Simulation summary

BaBe(OH)4 in I4cm (compare: mixture) was studied in PBE against the same mixture, where its formation energy from competing phases (GGA-PBE) equals 38 meV/atom.
Within PBE against the same mixture, (S4)(PF6)2 in C2/m (compare: mixture) is found to have a formation energy from competing phases (GGA-PBE) of 6 meV/atom.
Within PBE against the same mixture, L21 Fe₂TiSi (compare: mixture) is found to have a formation energy from competing phases (GGA-PBE) of -135 meV/atom.
Within PBE against the same mixture, dihafnium sulfide (Hf₂S) in P6₃/mmc (compare: mixture) is found to have a formation energy from competing phases (GGA-PBE) of -29 meV/atom.
CuZr₃S₆ in R-3 (compare: mixture) was studied in PBE against the same mixture, where its formation energy from competing phases (GGA-PBE) equals 42 meV/atom.
Ba₃MoO₆ in P2₁/c (compare: mixture) was studied in PBE against the same mixture, where its formation energy from competing phases (GGA-PBE) equals 17 meV/atom.
Within PBE against the same mixture, Ta₅WTe₂ in P4mm (compare: mixture) is found to have a formation energy from competing phases (GGA-PBE) of 39 meV/atom.
Li₅MnN₄ in Pmmn (compare: mixture) was studied in PBE against the same mixture, where its formation energy from competing phases (GGA-PBE) equals -36 meV/atom.
Within PBE against the same mixture, gamma-molybdenum monocarbide (compare: mixture) is found to have a formation energy from competing phases (GGA-PBE) of -19 meV/atom.
Within PBE against the same mixture, rocksalt niobium carbide (compare: mixture) is found to have a formation energy from competing phases (GGA-PBE) of 24 meV/atom.
Within PBE against the same mixture, TmPd₂Sb in Fm-3m (compare: mixture) is found to have a formation energy from competing phases (GGA-PBE) of 80 meV/atom.
LiMgSbO₄ in C2/m (compare: mixture) was studied in PBE against the same mixture, where its formation energy from competing phases (GGA-PBE) equals 28 meV/atom.